DFT results

PBEsol gives the Sr-Pd-Zn compound Sr4PdZn3 (Pmm2, no. 25) a density of electronic states g(E) within roughly 0.4 eV on either side of the Fermi level of 0.685 states/eV per atom.
r2SCAN predicts that the (100) surface of Sr2ScO3Cl (P4/nmm) (6.1 Å film) has an electron affinity of 1.45 eV.